Computed values

1. diffusion of O_i along the (111) twin interface in NiSi (MnP type): r2SCAN (remark: not checked against measurements; some host atoms leave their sites in the lowest form) E_seg relative to the same defect in bulk NiSi (negative = bound) -1.97 eV